| compound | case | theory | remark | result |
|---|---|---|---|---|
| α-cristobalite SiO2(101) with a single-silanol density of 4.9 nm⁻² | band of the bend of OH bonded to Si (the lower in wavenumber of 2 such; one mode per cell) at the reacting site after the step O-H* + SiMe3(NC4H8) → O-SiMe2(NC4H8)* + CH4, computational cell 1.6 nm² in area | PBEsol | such values missed their lab check in r2SCAN+rVV10; the product may have lower forms | harmonic normal-mode frequency 1071 cm⁻¹ |
| β-Si3N4(0001) with 6.0 NH2/nm² and 6.0 NH/nm² | band of the rock of CH3 bonded to N (mixed with the N-C stretch of CH2 bonded to C and N; rock of CH3 bonded to C; the higher in wavenumber of 2 such; one mode per cell) at the reacting site after the step N-Hf(NH2)(NEtMe)2* + NH3 → N-Hf(NH2)2(NEtMe)* + HNEtMe (earlier: Hf(NEtMe)4 binds at N-H and loses NEtMe as HNEtMe, then NH3 replaces the grafted group's NEtMe with NH2, releasing HNEtMe), computational cell 1.5 nm² in area | rev-vdW-DF2 | such values missed their lab check in r2SCAN+rVV10; the product may have lower forms | harmonic normal-mode frequency 1203 cm⁻¹ |
| hydroxylated monoclinic HfO2(-111), with 2.3 terminal OH and 2.3 bridging OH per nm² | band of the skeletal bend at CH bonded to two C and Ru (mixed with the antisymmetric Ru-C stretch of CH bonded to two C and Ru; 2 modes per cell) at the reacting site after the step O-H* + RuCp2 → O-Ru(C5H5)* + CpH, 1.3 nm² cell | r²SCAN+rVV10 | such values missed their lab check in r2SCAN+rVV10; the product may have lower forms | intensity-weighted mean harmonic frequency 598 cm⁻¹; harmonic frequency with H replaced by D 535 cm⁻¹ |
| Ru(0001)-(2×2)-O (hcp hollow, 1/4 ML) | band of the skeletal bend at CH bonded to two C and Ru (mixed with the antisymmetric Ru-C stretch of CH bonded to two C and Ru; 3 modes per cell) at the reacting site after the step RuCp2 → C10H9Ru* + H* (RuCp2 dissociates at a C-H bond of a ring), computational cell 1.0 nm² in area | PBEsol | such values missed their lab check in r2SCAN+rVV10; the product may have lower forms | intensity-weighted mean harmonic frequency 581 cm⁻¹ |